## Sc_Al in CoAl(110) (Al/Co-terminated, site depth 2.1 Å)
rev-vdW-DF2 results
height of Sc above the clean surface's top atoms: -2.03 Å
displacement of Sc from the lattice site: 0.09 Å
distance from Sc to the nearest Co: 2.45 Å
distance from Sc to the nearest Al: 2.85 Å
Bader charge of Sc: 1.26 e
largest displacement of a host atom: 0.15 Å

## substitutional Sc atom in the top layer of Cu(110)
rev-vdW-DF2 results
height of Sc above the clean surface's top atoms: 0.38 Å
displacement of Sc from the lattice site: 0.38 Å
distance from Sc to the nearest Cu: 2.64 Å
Bader charge of Sc: 1.34 e
largest displacement of a host atom: 0.06 Å